First-principles data

1. NiMoB [#62], (112) facet, ISPIN = 1: DFT (r2SCAN) work function 4.89 eV
2. PtN2 [#205], (100) facet: DFT (r2SCAN) work function 4.86 eV
3. W2Ta [#164], (11-20) facet: DFT (r2SCAN) work function 4.76 eV
4. PdTb15P14 [#87], (130) facet: DFT (r2SCAN) work function 3.65 eV
5. AlPt2Li [#225], (210) facet: r2SCAN+rVV10 work function 4.16 eV
6. ScMn4N5 [#71], (105) facet: DFT-PBEsol work function 3.69 eV
7. TiZrSe4 [#10], (001) facet: r2SCAN+rVV10 work function 5.59 eV
8. Bi6K5Te12 [#166], (0001) facet: r2SCAN+rVV10 work function 5.91 eV
9. AlCo3Nb2 [#194], (10-12) facet: DFT (r2SCAN) work function 3.93 eV
10. GaZr2Si3 [#51], (111) facet: DFT (r2SCAN) work function 4.01 eV
11. Pd2Ra3 [#194], (0001) facet: DFT (r2SCAN) work function 2.17 eV
12. PdRaSi [#198], (110) facet: DFT (r2SCAN) work function 2.07 eV
13. Ta2NbW2Re4 [I4/mmm], (107) surface: DFT (r2SCAN) work function 4.55 eV
14. Ag2Ba2O5 [#84], (110) facet: DFT (r2SCAN) work function 3.32 eV
15. Cu3Bi2LuO3Se3 [#59], (302) facet: DFT (r2SCAN) work function 3.76 eV
16. Hf2ScTlN2 [#194], (10-12) facet: DFT (LDA) work function 3.77 eV